r²SCAN gives an interstitial O2 molecule in amorphous InGaZnO4 of low density (4.75 g/cm³) (at a site beside a void where it rests at charge 0 as a triplet O2 molecule, with O bonded to no metal, and O bonded to Zn at 2.45 Å) (remark: a learned potential made the glass; not checked against measurements, and a related check on crystals missed; one site in one model; includes a lasting rearrangement of the glass) an Ec − ε(0/-) of 0.50 eV.